DFT results

According to r²SCAN+rVV10, hexagonal wurtzite Al₀.₆₇Sc₀.₃₃N with a cation-site Ti fraction of 2.08% and an anion-site C fraction of 2.08% (stress-free, one quasi-random Al31Sc16TiCN47 cell) has an effective coordination number of Al of 4.0, a mean bond length of Al of 1.909 Å, an effective coordination number of Sc of 4.0, a mean bond length of Sc of 2.079 Å, an effective coordination number of Ti of 4.0 and a mean bond length of Ti of 1.939 Å.
According to r²SCAN+rVV10, layered hexagonal (held flat) AlN with Lu on 16.7% of the cation sites (clamped to the wurtzite phase's (0001) plane at +2% biaxial strain, one quasi-random Al40Lu8N48 cell) has an effective coordination number of Al of 3.8, a mean bond length of Al of 1.887 Å, an effective coordination number of Lu of 4.7, a mean bond length of Lu of 2.136 Å, an effective coordination number of N of 3.7 and a mean bond length of N of 1.910 Å.